With r2SCANh, we obtain for B1 baria a heat of formation of -2.8 eV atom⁻¹. Measurements on it find a formation enthalpy of -553.5 kJ/mol, or -2.868 eV/atom (NaCl type, 298 K). Calculations on CaFe2O4-type strontium yttrate (temperature: 300, mass of: Sr, mass: 9.0) with Boltzmann equation in the hybrid HSE06, with Sr's mass set to 9 yield an average lattice thermal conductivity at 300 K from the Boltzmann transport equation (HSE06, mass of one element changed) of 5.20 W/m-K, a largest principal value of the HSE06 BTE lattice thermal conductivity tensor at 300 K after mass substitution on one element of 9.04 W/m-K, a smallest eigenvalue of κ_lat (HSE06, phonon BTE, T = 300 K, one element's mass altered) of 3.19 W/m-K, a lattice thermal conductivity anisotropy ratio κ_max/κ_min at 300 K (BTE, HSE06, one element's mass changed) of 2.83, an average isotopically pure lattice thermal conductivity at 300 K (BTE, HSE06, atomic mass of one element changed) of 5.20 W/m-K and a phonon ⟨Γ/ω⟩ at 300 K (HSE06, BTE, modified mass for one element) of 2.40 %.